DFT results

When the etch step (*O)SiF3 + HCl(g) + NH3(g) → *OH + NH3(g) + SiClF3(g) (HCl breaking the last Si-O back bond, with NH3 as the proton's relay; once the site has reacted with 1 HF) on α-quartz SiO2(0001) surface with 9.7 geminal OH groups per nm² (cell area 1.44 nm²) is calculated with r²SCAN+rVV10 (remark: the saddle covers only a later part of the step), the transition-state ZPVE relative to that of the separated reactants is 0.23 eV.